First-principles data

crystal & space group & theory & spectral extent of optical hyperbolicity [eV] & avg. Im ε_inter for λ from 800 to 2500 nm \\
\hline
orthorhombic ZnZr6N4 & Cmcm & r2SCAN & 0.00 & 37 \\
tetragonal MgPt & P4/mmm & r2SCAN & 0.00 & 16 \\
orthorhombic LaPdZn2In & Imm2 & r2SCAN & 0.00 & 39 \\
orthorhombic Hf2Zn3 & Cmcm & r2SCAN & 0.00 & 29 \\
hexagonal Y4SnC2Bi & P-6m2 & r2SCAN & 0.26 & 17 \\
Sc3Zr3IrTe2 & P-62m & r2SCAN & 0.00 & 36 \\
orthorhombic Sc2ZrPdCu2Al3 & Amm2 & r2SCAN & 0.00 & 34 \\
trigonal La2NiPd3Ga2 & P3m1 & r2SCAN & 0.00 & 27 \\
tetragonal Mg3AgIn2 & P4/mmm & r2SCAN & 0.00 & 49 \\
hexagonal SrAl5 & P6/mmm & r2SCAN & 0.00 & 51 \\
rhombohedral Mg6Zn7 & R-3m & r2SCAN & 0.00 & 84 \\
orthorhombic NiGa3 & Cmcm & r2SCAN & 0.00 & 47 \\
Mg4In2Ga3 & C2/m & r2SCAN & 0.00 & 75 \\
NbPd4Al5 & P4/mmm & r2SCAN & 0.00 & 33 \\
Hf3ZrC2Sb2 & P3m1 & r2SCAN & 0.00 & 28 \\
Sc5Rh3 & P63/mcm & r2SCAN & 0.00 & 44 \\
orthorhombic Ni5Ga & Cmmm & r2SCAN & 0.00 & 53 \\
monoclinic Ba2Mg6Zn & C2/m & r2SCAN & 0.00 & 46 \\
hexagonal Ca3Mg2Pt3 & P6_3/mcm & r2SCAN & 0.00 & 43 \\
monoclinic Ca3AgZn3 & C2/m & r2SCAN & 0.00 & 38 \\
rhombohedral YO & R-3m & r2SCAN & 0.94 & 12 \\
monoclinic CaMgAuIn & C2/m & r2SCAN & 0.00 & 35 \\
monoclinic AgGa3Sn & P2_1/m & r2SCAN & 0.00 & 70 \\
hexagonal SrPd6Al4 & P-6m2 & r2SCAN & 0.00 & 41 \\
Ti4AuIn & Cmmm & r2SCAN & 0.00 & 41 \\
orthorhombic Ta6Mo5Zn & Immm & r2SCAN & 0.00 & 56 \\
YNiCuAl & R3m & r2SCAN & 0.00 & 27 \\
tetragonal Zr3Au2Al & P4/mmm & r2SCAN & 0.00 & 36 \\
monoclinic La3Ag2Ga4 & C2/m & r2SCAN & 0.00 & 31 \\
monoclinic Sc2Ni2Ge & C2/c & r2SCAN & 0.00 & 39 \\
monoclinic La4GaTeS2 & P2/m & r2SCAN+rVV10 & 0.00 & 22 \\
orthorhombic La2ZnGe3 & Pmm2 & r2SCAN & 0.00 & 36 \\